{"formula": "wurtzite AlN alloyed with La at 25% of the cation sites", "case": "stress-free, one quasi-random Al36La12N48 cell, lowest unconstrained path found for polarization reversal in 48 formula units", "xc": "HSE06 on r2SCAN+rVV10 geometries", "theoretical E_gap (at the transition state) [eV]": 3.1}
{"formula": "N on O's site in amorphous InGaZnO4 of low density (4.75 g/cm³)", "case": "at an O site originally bonded to Ga at 1.83 Å, Ga at 1.85 Å, Zn at 1.90 Å", "xc": "HSE06 (relaxed in HSE06)", "remark": "a learned potential made the glass; not checked against measurements, and a related check on crystals missed; one site in one model; includes a lasting rearrangement of the glass", "donor level (0/+1) below E_c [eV]": 1.48, "transition level (−1/+1) above E_v [eV]": 1.71, "donor level (0/+1) above E_v [eV]": 1.16}
{"formula": "CaF2", "sg": "Fm-3m", "case": "Sn on Ca's site", "xc": "r2SCAN", "shortest Sn–F separation, defect charge +2 [Å]": 2.11, "Δr(Sn) from the lattice site, q = +2 [Å]": 0.02, "shortest Sn–F separation, defect charge -2 [Å]": 2.45, "Δr(Sn) from the lattice site, q = -2 [Å]": 0.35, "shortest Sn–F separation, defect charge -3 [Å]": 2.42, "Δr(Sn) from the lattice site, q = -3 [Å]": 0.84}
{"formula": "EI fragmentation Ru(NH2)3 + e⁻ → [NH2]⁺ + Ru(NH2)2 + 2e⁻ (gas phase)", "xc": "B2GP-PLYP-D3(BJ)//ωB97X-D3(BJ)", "remark": "not checked against measurements; a ground state's spin is unsure", "reaction threshold energy from thermochemistry at 0 K [eV]": 14.44}
{"formula": "bare Ru(0001)", "case": "reaction HfCl4 → HfCl3* + Cl* at a full inhibitor layer of methanethiol (bound by MeSH → CH3S* + ½ H2; 6.3 per nm²), less one molecule per cell,, 1.57 nm² cell", "xc": "optB88-vdW//r2SCAN+rVV10", "remark": "not checked against measurements; the inhibitors move aside, over an unknown barrier", "reaction energy before product desorption, relative to the separated reactants [eV]": -1.38}
{"formula": "H2O2 adsorbed on Si0.5Ge0.5(100)-(2×1), with one H on each dimer atom", "case": "coverage 0.82 per nm², intact", "xc": "RPBE-D3//r2SCAN+rVV10", "remark": "not checked against measurements; one random arrangement of the alloy; at best metastable, as a reacted form is lower in r2SCAN+rVV10", "ΔE_ads (negative means binding) [eV]": -0.22}
{"formula": "an isolated pair of neutral Fe and Au atoms", "case": "lowest electronic state found, relative to the separate atoms", "xc": "scalar-relativistic Hartree-Fock", "remark": "not checked against measurements", "interaction energy ΔE_int at 0.8 Å [eV]": 432.9, "interaction energy ΔE_int at 0.9 Å [eV]": 260.3, "interaction energy ΔE_int at 1 Å [eV]": 162.6, "interaction energy ΔE_int at 1.1 Å [eV]": 105.3, "interaction energy ΔE_int at 1.2 Å [eV]": 70.55, "interaction energy ΔE_int at 1.3 Å [eV]": 47.56}
{"formula": "β-carborundum", "case": "C vacancy defect next to N incorporated on the C sublattice (v_C–N_C), 3C polytype, charge 0, spin 1/2, about Cs symmetry, nucleus: N with 3 Si at 1.79 to 1.80 Å, part of the defect, 3.63 Å from the atom with the most spin", "xc": "HSE06", "isotropic hyperfine parameter A_iso of ¹⁴N [MHz]": -2.72, "¹⁴N anisotropic hyperfine constant b (A∥ = a + 2b) [MHz]": -0.20, "quadrupolar coupling constant C_Q for nitrogen-14 [MHz]": -2.06, "EFG asymmetry parameter η": 0.02, "Voronoi spin population of the atom [electrons]": -0.006, "s-orbital spin population in the atom's PAW sphere [electrons]": -0.001}
{"formula": "an N dangling bond (backed by two Si) near the interface of nitrided SiO2 on Si(110)", "case": "0.3 Å into the amorphous SiO2 from interface 2, total charge +1, reaction: N-H + H in a bond of the channel → bare N + H2", "xc": "r2SCAN", "remark": "one path at one site in one model; a route with other bond changes is lower; only H's modes are counted; not checked against measurements", "zero-point energy correction to the forward activation energy, with hydrogen [eV]": -0.113, "ZPE correction to the forward barrier (D) [eV]": -0.080, "zero-point correction to the reverse barrier with hydrogen [eV]": 0.010, "change in reverse barrier height due to zero-point energy, D case [eV]": 0.007, "reaction ZPE change, products minus reactants, with ¹H [eV]": -0.123, "zero-point energy contribution to ΔE of reaction, with deuterium [eV]": -0.087}
{"formula": "Al(111) bearing 3.6 terrace Br per nm²", "case": "etch step *AlBr2 + *Br → AlBr3(g) (the Al is an adatom, and takes Br from the terrace), 1.10 nm² cell", "xc": "r2SCAN+rVV10", "r(Al-Br) at the TS, bond formed [Å]": 3.32, "lower bound on ν‡, the imaginary frequency at the saddle point [cm-1]": 93}
{"formula": "dissociative electron ionisation of an isolated SnF4(C2H4) molecule giving neutral SnF3(C2H4), F⁺ and 2 outgoing electrons", "xc": "r2SCAN-D4//ωB97X-D3(BJ)", "remark": "not checked against measurements", "reaction threshold energy from thermochemistry at 0 K [eV]": 21.94}
{"formula": "wurtzite ZnO", "sg": "P63mc", "case": "Ge on Zn's site", "xc": "DD-RSH-CAM", "shortest Ge–O separation, defect charge +2 [Å]": 1.76, "Δr(Ge) from the lattice site, q = +2 [Å]": 0.01}